{"formula": "aqueous [Ti(OH)4(H2O)]⁻", "case": "trigonal bipyramidal, doublet", "xc": "B3LYP-D4/C-PCM with no outer waters", "length of the shortest Ti–OH bond [Å]": 1.944, "largest Ti–O(hydroxido) bond distance [Å]": 1.984, "d(Ti–OH2) [Å]": 2.277}